* V7Cr (space group I4/mmm), (100) surface, 6.2 Å film: r2SCAN+rVV10 theoretical band gap 0.00 eV
* GdB2, slab model of the (11-20) surface, about 8 Å thick, with Hf for the outermost Gd: DFT (PBEsol) theoretical band gap 0.00 eV